{"compound": "α-cristobalite SiO2(101) with 4.9 single silanols per nm²", "system": "band of the torsion of OH bonded to Si (mixed with the torsion of OH bonded to B; one mode per cell) at the reacting site before the step B-O-H* + HfCl4 → B-O-HfCl3* + HCl (earlier: BCl3 binds at O-H and loses Cl as HCl, then H2O replaces the grafted group's Cl with OH, releasing HCl (twice)), 1.6 nm² cell", "method": "r²SCAN+rVV10", "remark": "not checked against measurements", "IR band intensity per simulation cell (electric field along the surface normal) [km/mol]": 0.0}